Simulation summary

| Crystal | Symmetry | Method | Volume [A^3/atom] |
|---|---|---|---|
| CaSrZr2O6 | P4/mmm | DFT (PBEsol) | 14 |